Computed values

- TiGeS2Se2, 2D form: PET-OMAD-S (machine-learned potential) (remark: doubtful: the cell and its end members may not have kept one structure) ΔE<sub>mix</sub> vs. isostructural 2D TiSSe and 2D GeSSe 38.33 meV per atom